Calculated properties

r2SCAN run on amorphous phase of In-Ga-Zn-O with 1:1:4 cation stoichiometry, O atom (neighbours Zn at 1.95 Å (which has 4 O), Zn at 1.95 Å (4 O), Zn at 1.98 Å (3 O), Zn at 2.03 Å (4 O); 2.63 Å from the defect) at an O vacancy (charge +1; the missing O was bonded to 4 Zn; nearest metals Zn at 1.8 Å, Zn at 2.1 Å, Zn at 3.1 Å, Zn at 3.2 Å and In at 3.4 Å) (remark: not checked against measurements; a learned potential made the glass; it may ionize in a larger cell; this form is never the stable one in HSE06) finished: contact hyperfine parameter for O-17 = -75.3 MHz, ¹⁷O hyperfine tensor eigenvalue closest to zero = -65.0 MHz, intermediate-magnitude principal value of the ¹⁷O hyperfine tensor = -65.2 MHz, largest-magnitude principal value of the ¹⁷O hyperfine tensor = -95.5 MHz
r2SCAN run on Ir self-diffusion along the coincidence interface of Ir(111) with Ti-terminated TiN(111), 16:13 surface unit cells, twist angle 13.9°, in-plane strain in TiN of 0.8% and 0.8% (remark: this method missed its lab check; an idealized interface) finished: activation energy for Ir self-interstitial migration along [-101] = 2.72 eV, activation energy for Ir self-interstitial migration along [1-21] = 2.72 eV
G0W0@ωB97X-D3(BJ)//ωB97X-D3(BJ) run on gaseous TaCl5(C2H4), name: pentachloro(ethylene)tantalum (remark: not checked against measurements) finished: binding energy of occupied level 7, counted from the highest, with levels of like energy grouped = 14.2 eV, binding energy of occupied level 8, counted from the highest, with levels of like energy grouped = 14.8 eV, binding energy of occupied level 9, counted from the highest, with levels of like energy grouped = 15.9 eV, binding energy of occupied level 10, counted from the highest, with levels of like energy grouped = 17.4 eV, binding energy of occupied level 11, counted from the highest, with levels of like energy grouped = 20.6 eV, binding energy of occupied level 12, counted from the highest, with levels of like energy grouped = 24.6 eV
DD-r2SCAN run on α-quartz silicon dioxide (P3221), Zr-Zr pair (Zr_Si–Zr_Si), total magnetic moment 0 μB for q = 0 and 1 μB for q = -1, metastable configuration at q = -1 (remark: the same atoms are lower as another defect; the pair isn't bound at some charges; such values missed their lab check) finished: Franck–Condon energy EFC in final charge state 0, from the ground-state geometry of initial charge state -1 = 1.53 eV, Franck–Condon energy EFC in final charge state -1, from the ground-state geometry of initial charge state 0 = 1.44 eV
r2SCAN+rVV10 run on clean (110) surface of InAs, etch step (*AsF)(*F)2InF → the surface without it + InF3(g) (InF3 leaving; once the site has reacted with 3 F2), cell area 1.57 nm² (remark: not checked against measurements; it's only for a move to another site) finished: reaction energy with the products still adsorbed = 0.00 eV
optB88-vdW//rev-vdW-DF2 run on Al(CH3)2Cl2* → Al(CH3)2Cl* + Cl* step on a η2-CuAl(001) slab with Al/Cu termination, Miller indices referred to axes b < c < a (remark: the same calculation in rev-vdW-DF2 missed its lab check; no saddle, as the path falls straight to the products) finished: energy barrier of the proposed pathway from the adsorbed reactant = 0.01 eV
rev-vdW-DF2 run on subsurface interstitial B under the Si-terminated hexagonal MoSi2(10-11) surface, B coverage of 1.4 atoms/nm², most favorable site 2.15 to 4.3 Å beneath the surface finished: signed vertical distance of B above the clean slab's top atoms = -3.37 Å, shortest B–Si distance = 1.98 Å, shortest B–Mo distance = 2.42 Å, atoms-in-molecules (AIM) charge of boron = -1.80 e
transition-state theory on r2SCAN+rVV10 run on otherwise clean GaAs(001)-β2(2×4), reaction PH2* + H* → PH* + H2(g) (elimination from an adsorbed fragment; the group's H leaves with the other site's H) at a threefold atom at the trench's edge and the dimer atom that it bears (Ga-PH2 and As-H), 2.55 nm² cell (remark: not checked against measurements) finished: log10 of the rate constant in s⁻¹ at 400 °C = -3.1, log10 of the rate constant in s⁻¹ at 550 °C = -0.2, log10 of the rate constant in s⁻¹ at 700 °C = 1.9